Calculated properties

| compound | symmetry | system | functional | remark | formation energy E_f [eV] |
|---|---|---|---|---|---|
| tetragonal NbCuAl | I4mm | neutral Cu_Nb, 27-atom supercell, referenced to the pure elements | hybrid DFT (HSE06) | doubtful: it includes the strain energy of another functional's geometry | 1.2 |
| trigonal Co2NiAl3 | P3m1 | neutral Co_Ni, 54-atom supercell, referenced to the pure elements | MACE-MPA-0 (machine-learned potential) | - | 0.2 |
| orthorhombic La3ZnO | Imma | neutral La_Zn, 30-atom supercell, referenced to the pure elements | r2SCAN+SOC | doubtful: it includes the strain energy of another functional's geometry | 1.1 |
| rhombohedral Pd3Au2In2 | R-3m | neutral Vac_In, 28-atom supercell, referenced to the pure elements | r2SCAN+SOC | doubtful: it includes the strain energy of another functional's geometry | 1.9 |
| monoclinic Ga6PAs4Sb | Cm | neutral P_As (site 2 of 4), 36-atom supercell, referenced to the pure elements | hybrid DFT (HSE06) | doubtful: it includes the strain energy of another functional's geometry | 0.0 |
| monoclinic YAgW2O8 | C2/m | neutral Vac_W (6-fold site), 24-atom supercell, referenced to the pure elements | DFT (PBEsol) | - | 11.3 |
| cubic spinel copper chromite | - | neutral Vac_Cu, 28-atom supercell, referenced to the pure elements | DFT (PBEsol) | - | 0.5 |
| monoclinic ordered Mg0.25Cd0.625Zn0.125S | Cm | neutral Zn_Cd (site 1 of 5), 32-atom supercell, referenced to the pure elements | DFT (PBEsol) | doubtful: it relaxed to a cell whose proportions differ from the given one's by over 8% | -0.2 |
| rhombohedral In6NP4As | R3 | neutral Vac_In (site 4 of 4), 24-atom supercell, referenced to the pure elements | r2SCAN+rVV10 | - | 4.6 |
| BaCaMnTe3 | Cmcm | neutral Ca-on-Ba antisite, 36-atom cell, from the pure elements | r2SCAN+rVV10 | not the ground state | 1.1 |
| monoclinic Pd3NiSi4 | Pm | neutral Vac_Pd (site 3 of 3), 32-atom supercell, referenced to the pure elements | hybrid DFT (HSE06) | doubtful: it includes the strain energy of another functional's geometry | 2.4 |
| orthorhombic NbW2MoS8 | Pmm2 | neutral Vac_W (site 1 of 2), 24-atom supercell, referenced to the pure elements | r2SCAN+rVV10 | doubtful: it includes the strain energy of another functional's geometry | 6.5 |
| rhombohedral W3Mo3Ru7 | R3m | neutral Vac_Mo (next to 2 Mo and 6 Ru), 52-atom supercell, referenced to the pure elements | PET-OMat-S (machine-learned potential) | - | 2.9 |
| rhombohedral HgGeF6 | R-3 | neutral Ge_Hg, 32-atom supercell, referenced to the pure elements | DFT (PBEsol) | - | -1.8 |
| orthorhombic Au8Ag3Ga2 | Cmmm | neutral Ag_Au (9-fold site), 26-atom supercell, referenced to the pure elements | SG4 | doubtful: it includes the strain energy of another functional's geometry | 0.2 |
| Cs3KAg2Sb2 | Pm | neutral Sb vacancy (9-fold site), 32-atom cell, from the pure elements | PET-OMat-S (machine-learned potential) | - | 2.2 |
| orthorhombic Ba2Rh5Ge4 | Fmmm | neutral N_i, 33-atom supercell, referenced to the pure elements | revTPSS | doubtful: it includes the strain energy of another functional's geometry | 0.6 |
| tetragonal YRu2Ga2B | P4/mmm | neutral Ru_Ga, 24-atom supercell, referenced to the pure elements | WC | doubtful: it includes the strain energy of another functional's geometry | 2.3 |
| tetragonal Mg4La5Al | P4/mmm | neutral Al_Mg (14-fold site), 40-atom supercell, referenced to the pure elements | MACE-MPA-0 (machine-learned potential) | - | -0.5 |
| LaRhIn | P31m | neutral La-on-In antisite, 27-atom cell, from the pure elements | PET-MAD-S 1.6 (machine-learned potential) | - | 0.5 |
| Ba2MgAg3Zn4 | P-4m2 | neutral Ag interstitial, 30-atom cell, from the pure elements | DFT (PBEsol) | - | 0.6 |
| trigonal CaPtSn | P31m | neutral Vac_Pt (next to 6 Ca and 3 Sn), 27-atom supercell, referenced to the pure elements | hybrid DFT (HSE06) | doubtful: it includes the strain energy of another functional's geometry | 1.9 |
| Mg3Zn2Sn | P4/mmm | neutral Mg-on-Sn antisite, 54-atom cell, from the pure elements | optB88-vdW | doubtful: it includes the strain energy of another functional's geometry | 0.1 |
| triclinic Na4TiO4 (sodium orthotitanate) | P-1 | neutral O_i, 36-atom supercell, referenced to the pure elements | DFT (r2SCAN) | - | 0.2 |
| tetragonal NbCo2Pt | P4/mmm | neutral Vac_Co, 32-atom supercell, referenced to the pure elements | DFT (PBEsol) | - | 1.9 |
| tetragonal ordered Mg0.4Cd0.2Zn0.4Se | I-4m2 | neutral Vac_Mg, 30-atom supercell, referenced to the pure elements | DFT (LDA) | doubtful: it includes the strain energy of another functional's geometry | 5.1 |
| TiPt2Al | P4/mmm | neutral Ti vacancy, 32-atom cell, from the pure elements | r2SCAN+SOC | doubtful: it includes the strain energy of another functional's geometry | 2.0 |
| triclinic RbAuS2O8 | P-1 | neutral Vac_O (site 2 of 4), 36-atom supercell, referenced to the pure elements | DFT (PBEsol) | - | 1.5 |
| rhombohedral ordered GaP0.625Sb0.375 | R3 | neutral Vac_P (site 2 of 3), 32-atom supercell, referenced to the pure elements | hybrid DFT (HSE06) | doubtful: it includes the strain energy of another functional's geometry | 1.7 |
| triclinic Li2AgMnCl6 | P1 | neutral Vac_Cl (site 3 of 6), 30-atom supercell, referenced to the pure elements | DFT (PBEsol) | - | 1.4 |
| orthorhombic Y7Pd2Se2 | Imm2 | neutral Vac_Pd, 33-atom supercell, referenced to the pure elements | hybrid DFT (HSE06) | doubtful: it includes the strain energy of another functional's geometry | 3.0 |
| ZrTi3V2Si6 | Pm | neutral Si vacancy (next to 4 Si and 8 Ti), 24-atom cell, from the pure elements | DFT (PBEsol) | - | 2.1 |